{"compound": "gaseous HCOOH", "method": "PBE0-D3(BJ)", "static dipole moment [D]": 1.57, "E(HOMO) [eV]": -8.60, "theoretical HOMO–LUMO separation [eV]": 8.31, "vibrational zero-point energy [kJ/mol]": 89.4, "S⦵ at 298 K [J/(mol K)]": 248}
{"compound": "free pair of neutral hydrogen and magnesium atoms", "system": "lowest electronic state found, positive if the Mg end is positive", "method": "scalar-relativistic r2SCAN", "dipole at 1.2 Å internuclear separation [D]": 0.14, "dipole at 1.3 Å internuclear separation [D]": 0.34, "dipole at 1.4 Å internuclear separation [D]": 0.55}
{"compound": "free pair of neutral chlorine and cadmium atoms", "system": "lowest electronic state found, positive if the Cd end is positive", "method": "scalar-relativistic r2SCAN", "dipole at 0.7 Å internuclear separation [D]": -0.39, "dipole at 0.8 Å internuclear separation [D]": 0.47, "dipole at 0.9 Å internuclear separation [D]": 0.31, "dipole at 1 Å internuclear separation [D]": 0.14, "dipole at 1.1 Å internuclear separation [D]": 0.03, "dipole at 1.2 Å internuclear separation [D]": -0.03}
{"compound": "free pair of neutral potassium and iridium atoms", "system": "lowest electronic state found, positive if the Ir end is positive", "method": "scalar-relativistic r2SCAN", "dipole at 1.3 Å internuclear separation [D]": 0.56, "dipole at 1.4 Å internuclear separation [D]": -0.09, "dipole at 1.5 Å internuclear separation [D]": -0.80, "dipole at 1.6 Å internuclear separation [D]": -1.52, "dipole at 1.8 Å internuclear separation [D]": -2.92, "dipole at 2 Å internuclear separation [D]": -5.96}